Computed values

Formula  Case  Functional  Remark  Defect level for the vertical transition from charge 0 to +1, measured from the silicon valence band edge [eV]  Lattice relaxation energy following the vertical 0 → +1 transition [eV]  Configuration coordinate displacement ΔQ for the +1/0 transition [amu^½ Å]
H interstitial near the interfaces of a ZrO2/SiO2/Si(001) gate stack  1.3 Å into the amorphous SiO2 from interface 1, the upper (001) face of Si against SiO2, bonded to 1 O at charge +1, bonded to 1 Si at charge -1  HSE06  one site in one model; its rebonding leaves an atom further out short of a bond; this method missed its lab check; includes rebonding  0.20  0.32  6.9